Calculations on Heusler Co₂MnGa (space group Fm-3m) with DFT-PBE (remark: doubtful) yield an electronic density of states near the Fermi level (within about 0.2 eV) of 0.634 states/eV per atom and a spin polarization near the Fermi level of 57.23 %.

Calculations on B19 TiPd (space group Pmma) with optB86b-vdW yield an electronic density of states near the Fermi level (within about 0.2 eV) of 1.240 states/eV per atom and a Fermi-surface average of vF of 2.794 10⁵ m/s.

Calculations on SrCuSb (space group P6₃/mmc) with DFT-PBEsol (remark: doubtful) yield an electronic density of states near the Fermi level (within about 0.2 eV) of 0.089 states/eV per atom.

With DFT-PBE, we obtain for a Fe₃Ni₂(10-11) slab (space group R-3m) (9.9 Å film) an electronic density of states near the Fermi level (within about 0.2 eV) of 1.178 states/eV per atom, a spin polarization near the Fermi level of -73.45 % and a largest on-site spin moment of 2.843 μ_B.

Calculations on the (10-10) surface of AuCuSb2 (space group P-3m1) (14.8 Å film) with PBEsol+D3 (remark: doubtful) yield an electronic density of states near the Fermi level (within about 0.2 eV) of 0.325 states/eV per atom.

Calculations on an In₂Ga(001) slab (space group I4/mmm) (12.6 Å film) with DFT-PBEsol yield an electronic density of states near the Fermi level (within about 0.2 eV) of 0.398 states/eV per atom.

With DFT-PBE, we obtain for the (110) surface of fluorite-type CoSi2 (space group Fm-3m) (9.4 Å film) an electronic density of states near the Fermi level (within about 0.2 eV) of 0.553 states/eV per atom.

With RPBE, we obtain for a Hf₂RuNi(110) slab (space group P4/mmm) (9.1 Å film) an electronic density of states near the Fermi level (within about 0.2 eV) of 0.827 states/eV per atom.